{"compound": "Bi₂SiO₅ (bismuth metasilicate)", "space_group": "No. 36", "system": "v_O[0] center", "method": "r2SCANh", "change in net spin moment caused by a single vacancy [Bohr magnetons]": 0.00}
{"compound": "BaZrTe₃", "space_group": "No. 62", "system": "v_Zr[0] center", "method": "r2SCAN+rVV10", "change in net spin moment caused by a single vacancy [Bohr magnetons]": 0.00}